Sn3InO (space group Pm-3m) | HSE06 | calculated band gap 0.00 eV
NbPd6Sn (space group P4/mmm) | HSE06 | calculated band gap 0.00 eV
MgCu2GeSe4 (space group I-42m), +3% uniaxial strain along [001], other dimensions held | PBEsol | calculated band gap 0.00 eV
GeSbSe3 (space group R-3) | HSE06+D3(BJ) | calculated band gap 0.37 eV
InTlBa2Sb2 (space group Cm) | AK13 | calculated band gap 1.25 eV
InB2N3 (space group P3m1) | PBEsol | calculated band gap 0.00 eV
D022 Ni3V, biaxial ε∥ = -1.5%, (001) plane | LDA | calculated band gap 0.00 eV
Ga3In2P3Te3 (space group Pmm2) | SCAN+rVV10 | calculated band gap 0.00 eV
ordered ZnS0.6Se0.2Te0.2 (space group R3m), biaxial ε∥ = +3%, (10-10) plane | HSE12s | calculated band gap 0.79 eV
Cu4AlRh (space group P4/mmm) | rev-vdW-DF2 | calculated band gap 0.00 eV
ordered LuIn0.5Ga0.5N2 (space group Amm2) | HSE12s+SOC | calculated band gap 1.93 eV
SnPdAg2 (space group P4/mmm) | LDA | calculated band gap 0.00 eV
ZrLiKF6 (space group P312) | WC | calculated band gap 7.09 eV
AuPbSnI7 (space group P1) | HSEsol | calculated band gap 1.34 eV
WC2 (space group R-3m), on the lattice of WB2 | r2SCAN | calculated band gap 0.00 eV
SrSbAs2 (space group C2/m) | r²SCAN+D3(BJ) | calculated band gap 0.23 eV